crystal & space group & system & method & remark & result \\
\hline
am-SiO2 with a surface concentration of 4.1 Si-CH3 moieties per nm² & - & O atom (in C5H10O2; bonded to C, and to Si of the surface) of reacted tBuCOOH (turned into C6H13O2 (with CH3 from the slab, on Si)), coverage 0.69 × 10¹⁴ cm⁻² & PBEsol ΔSCF on r2SCAN+rVV10 geometries & not checked against measurements; one small patch, and a learned potential made the glass; other products may be lower & core-level O 1s binding-energy shift (relative to O bonded to C in gaseous tBuCOOH) -1.07 eV \\
SiO2-on-Si3N4 structure & - & O atom (bonded to 2 Si at 1.59 to 1.61 Å with an angle of 134°; 4.1 Å from the defect's centre; 0.7 Å into the amorphous SiO2 from the interface) at an O vacancy (charge 0; 2.7 Å into the amorphous SiO2 from the interface) in a stack & HSE06 ΔSCF & atoms' shifts narrowly missed their lab check; one small model of the interface & core-level O 1s binding-energy shift (relative to the mean line inside the amorphous SiO2 without the defect) -0.40 eV \\
ZrO2-on-SiO2 dielectric stack on the (001) surface of silicon & - & O atom (bonded to 2 Si at 1.64 to 1.65 Å with an angle of 167°; 2.6 Å into the amorphous SiO2 from the Si/SiO2 interface at the channel's lower face) in a stack & HSE06 ΔSCF & atoms' shifts narrowly missed their lab check; one small model of the interface & core-level O 1s binding-energy shift (relative to the mean line inside the amorphous SiO2 on the channel's upper face) 0.20 eV \\
a-In–Ga–Zn–O with cation ratio In:Ga:Zn = 2:1:2 & - & O atom (neighbours Ga at 1.85 Å (which has 4 O), Ga at 1.93 Å (5 O), In at 2.23 Å (5 O); 2.57 Å from the defect) at an O vacancy (charge 0; the missing O was bonded to 1 In, 1 Ga and 1 Zn; nearest metals Zn at 1.7 Å, In at 1.8 Å, Ga at 2.4 Å, Zn at 2.9 Å and In at 3.2 Å) & r2SCAN ΔSCF & not checked against measurements; a learned potential made the glass & core-level O 1s binding-energy shift (relative to its element's mean in the defect-free film) 0.05 eV \\
bare RuAl(110) & - & O atom (bonded to C, and to Al and Ru of the surface) of intact adsorbed hexafluoroacetylacetone (enol), coverage 1.00 per nm² & r2SCAN ΔSCF on r2SCAN+rVV10 geometries & not checked against measurements & core-level O 1s binding-energy shift (relative to O bonded to C in gaseous Hhfac, after adding the adsorbate-free surface's work function) -2.64 eV; initial-state part of the O 1s shift (relative to O bonded to C in gaseous Hhfac, after adding the adsorbate-free surface's work function) 0.51 eV; final-state (screening) part of the O 1s shift (relative to O bonded to C in gaseous Hhfac, after adding the adsorbate-free surface's work function) -3.15 eV \\
amorphous In-Ga-Zn oxide (In:Ga:Zn = 5:1:3) & - & O atom (of a hydroxyl; neighbours In at 2.24 Å (which has 6 O), In at 2.31 Å (5 O), In at 2.33 Å (6 O); H at 0.982 Å; 0.98 Å from the defect) at interstitial H (charge -1; as a hydroxyl; nearest metals In at 2.4 Å, In at 2.6 Å, In at 2.6 Å, Ga at 2.7 Å and In at 3.0 Å) & HSE06 ΔSCF on r2SCAN geometries & a learned potential made the glass; the structure isn't a minimum in HSE06; it may ionize in a larger cell; metals trap two of the electrons, and in HSE06 such forms are almost never as stable as charge +1; without the cell's charged background, about 0.2 eV higher per unit of positive charge & core-level O 1s binding-energy shift (relative to its element's mean in the defect-free film) 1.05 eV \\
hydrogen-passivated Si(111) surface with one H per outermost Si atom & - & O atom (in C2H5O2; bonded to H and C) of reacted acetic acid (turned into C2H5O2 (with H from the slab, on Si)), coverage 0.87 × 10¹⁴ cm⁻² & r2SCAN ΔSCF on r2SCAN+rVV10 geometries & not checked against measurements; other products may be lower & core-level O 1s binding-energy shift (relative to O bonded to H and C in gaseous AcOH) -2.41 eV; initial-state part of the O 1s shift (relative to O bonded to H and C in gaseous AcOH) -0.57 eV; final-state (screening) part of the O 1s shift (relative to O bonded to H and C in gaseous AcOH) -1.84 eV \\
TiN(001)/a-SiO2/TiN(001) MIM structure with 1.7 added oxygen atoms per nm² & - & O atom (bonded to 2 Si at 1.62 to 1.71 Å with an angle of 96°; 2.5 Å from the defect's centre; 3.8 Å into the amorphous SiO2 from the electrode's outer plane) at interstitial H (2.0 Å into the amorphous SiO2 from the electrode's outer plane) in a stack & PBEsol ΔSCF on r2SCAN geometries & atoms' shifts narrowly missed their lab check; one small model of the interface; the shift's zero is unsure by a few tenths of an eV & core-level O 1s binding-energy shift (relative to the mean line 3 to 5.5 Å from the metal in the amorphous SiO2 without the defect) -1.19 eV; initial-state part of the O 1s shift (relative to the mean line 3 to 5.5 Å from the metal in the amorphous SiO2 without the defect) -0.90 eV; final-state (screening) part of the O 1s shift (relative to the mean line 3 to 5.5 Å from the metal in the amorphous SiO2 without the defect) -0.29 eV \\
bilayer of a-Al2O3 on top of a-InGaZn4O7 & - & O atom (bonded to 2 Al at 1.81 to 1.92 Å and 2 Zn at 1.99 to 2.08 Å; 3.0 Å from the defect's centre; 0.2 Å into the amorphous Al2O3 from the interface) at C on O's site with added H (charge -1; 1.6 Å into the amorphous InGaZn4O7 from the interface) in a stack & HSE06 ΔSCF & atoms' shifts narrowly missed their lab check; one small model of the interface; a lower structure may be missing & core-level O 1s binding-energy shift (relative to the same atom without the defect) -0.31 eV \\
Ru(0001)-(2×2) with 0.25 ML of O in hcp sites & - & O atom (bonded to H and C; donating 2 H bonds to O) of intact adsorbed acetylacetone (enol), coverage 0.99 × 10¹⁴ cm⁻² & RPBE ΔSCF on r2SCAN+rVV10 geometries & not checked against measurements & core-level O 1s binding-energy shift (relative to O bonded to H and C in gaseous Hacac, after adding the adsorbate-free surface's work function) -0.46 eV \\
InGaZnO4 & P2/m & N on O's site next to Si on Ga's site, Ga and Zn ordered in rows, charge 0, on the O site with 2 Ga at 1.90 Å and 2 Zn at 1.99 to 2.34 Å, atom: O with 1 Si at 1.66 Å and 2 Zn at 2.03 to 2.05 Å, 1.7 Å from the defect & HSE06 ΔSCF on r2SCAN geometries & such values missed their lab check & core-level O 1s binding-energy shift (relative to the same site in the perfect crystal) 0.46 eV; core-level O 1s binding-energy shift (relative to the mean over O's sites in the perfect crystal) 0.53 eV \\
amorphous Si3N4 surface with 4.3 NH2 and 4.3 NH groups per nm² & - & O atom (in a molecule with no bond to the surface; bonded to C; accepting an H bond from N) of intact adsorbed HCOOH, coverage 0.86 × 10¹⁴ cm⁻² & HSE06 ΔSCF on r2SCAN+rVV10 geometries & not checked against measurements; one small patch, and a learned potential made the glass; the surface is metastable, as it has a lower form; less sure, as electrons probably drifted into a level that the hole pulls down & core-level O 1s binding-energy shift (relative to O bonded to C in gaseous HCOOH) -2.75 eV \\
Si(001)/SiO2/HfO2 structure with aluminum incorporated in the gate dielectric & - & O atom (bonded to 1 Al at 1.81 Å and 2 Hf at 1.99 to 2.16 Å; 0.8 Å into the amorphous HfO2 from the SiO2/HfO2 interface nearest the channel's lower face) in a stack & r2SCAN ΔSCF on HSE06 geometries & atoms' shifts narrowly missed their lab check; one small model of the interface; a final state kept from drawing electrons into an empty level; includes this model's interface dipole & core-level O 1s binding-energy shift (relative to the mean line inside the amorphous SiO2 on the channel's upper face) -0.81 eV \\
a-In–Ga–Zn–O with cation ratio In:Ga:Zn = 1:2:1 & - & O atom (neighbours Ga at 1.85 Å (which has 4 O), Ga at 1.96 Å (5 O), Zn at 2.08 Å (5 O), In at 2.19 Å (5 O)), quenched, defect-free, sample ID 2 & HSE06 ΔSCF on r2SCAN geometries & not checked against measurements; a learned potential made the glass & core-level O 1s binding-energy shift (relative to its element's mean in the defect-free film) 0.33 eV \\
In-Ga-O in the amorphous phase (In:Ga at. ratio 2:1) & - & O atom (of a hydroxyl; neighbours In at 2.10 Å (which has 6 O), In at 2.17 Å (5 O); H at 0.966 Å; 0.97 Å from the defect) at interstitial H (charge -1; as a hydroxyl; nearest metals In at 2.4 Å, In at 2.5 Å, In at 2.6 Å, Ga at 2.8 Å and In at 3.1 Å) & HSE06 ΔSCF on r2SCAN geometries & a learned potential made the glass; the structure isn't a minimum in HSE06; it may ionize in a larger cell; metals trap two of the electrons, and in HSE06 such forms are almost never as stable as charge +1; without the cell's charged background, about 0.2 eV higher per unit of positive charge & core-level O 1s binding-energy shift (relative to its element's mean in the defect-free film) 0.15 eV \\
a-HfO2-coated MoS2 monolayer & - & O atom (bonded to 2 Hf at 1.99 to 2.02 Å with an angle of 153°; 1.7 Å from the defect's centre; 2.4 Å into the amorphous HfO2 from the interface) at an O vacancy (charge +2; 2.1 Å into the amorphous HfO2 from the interface) in a stack & PBEsol ΔSCF on HSE06+D3(BJ) geometries & atoms' shifts narrowly missed their lab check; one small model of the interface; not converged with the cell's size & core-level O 1s binding-energy shift (relative to the same atom without the defect) 0.23 eV; initial-state part of the O 1s shift (relative to the same atom without the defect) 0.37 eV \\